Calculated properties

* LuCo2Ge2 (I4/mmm), (100) surface, 5.8 Å film: r²SCAN+rVV10 work function 4.36 eV
* tetragonal BaPt2Zn2 (I4/mmm), lanthanum incorporated on the barium sublattice, on 1 of 5 sublattice sites: r2SCAN meta-GGA density of states within about 0.4 eV of the Fermi level 0.375 states/eV per atom
* rhombohedral Ca4MgTe5 (R-3m), (11-20) face, slab thickness = 8.8 Å: DFT-LDA electron affinity 3.08 eV
* monoclinic Hf3VS8 (P2/m): r²SCAN+D3(BJ) lattice constant a 6.151 Å, lattice constant b 3.558 Å, lattice constant c 11.62 Å
* monoclinic Ba2HfS4 (P21/m), arsenic incorporated on the sulfur sublattice (site 1 of 3), on 1 of 16 sublattice sites: HISS (remark: doubtful) calculated widest gap near the Fermi level 1.525 eV
* orthorhombic PtGeTe (Pca21), (010) face, slab thickness = 6.3 Å: HSE06 hybrid DFT calculated smallest direct gap 1.115 eV
* orthorhombic ZrCuGa (Imm2), neutral copper on the gallium site, vs. pure elements, 24 atoms/cell: HSE06 hybrid DFT (remark: doubtful: it includes the strain energy of another functional's geometry) formation energy 1.58 eV
* trigonal HfNi2As2 (P-3m1), (11-20) face, slab thickness = 7.9 Å: DFT-LDA (remark: doubtful: it includes the strain energy of another functional's geometry) surface energy 1.55 J/m2